Pm-3m YAg(110) on Immm RbO(011)
functional: r²SCAN+rVV10 with HSE06 band edges
remark: this method failed a lab check: a barrier's change between two metals on one substrate
barrier height ΦBn: 0.67 eV
barrier height ΦBp: 2.83 eV